ωB97M-V//ωB97X-D3(BJ) run on IrOCl3 → IrCl3 + O (gas phase) (remark: not checked against measurements) finished: D_0 = 3.66 eV
B2GP-PLYP-D3(BJ)//ωB97X-D3(BJ) run on WClBr3 → WBr3 + Cl (gas phase) (remark: not checked against measurements) finished: D_0 = 4.01 eV
ωB97M-V//ωB97X-D3(BJ) run on the gas-phase dissociation Ge(SiH3)2 → Ge(SiH3) + SiH3 (remark: not checked against measurements) finished: D_0 = 2.50 eV
B2GP-PLYP-D3(BJ)//ωB97X-D3(BJ) run on the gas-phase dissociation SiCl2(NEtMe) → SiCl2 + NEtMe (remark: not checked against measurements) finished: D_0 = 2.32 eV
B2GP-PLYP-D3(BJ)//ωB97X-D3(BJ) run on the gas-phase dissociation Pt(CO)2(PH3) → Pt(CO)2 + PH3 (remark: not checked against measurements) finished: D_0 = 0.99 eV
PBE0-D3(BJ)//ωB97X-D3(BJ) run on the gas-phase dissociation Co(CO)(NO)(CNMe) → Co(NO)(CNMe) + CO, CNMe: methyl isocyanide (remark: not checked against measurements) finished: D_0 = 1.48 eV
r2SCAN-D4//ωB97X-D3(BJ) run on the gas-phase dissociation SbHCl → SbH + Cl (remark: not checked against measurements) finished: D_0 = 3.17 eV
ωB97M-V//ωB97X-D3(BJ) run on the gas-phase dissociation MgH → Mg + H (remark: not checked against measurements) finished: D_0 = 1.15 eV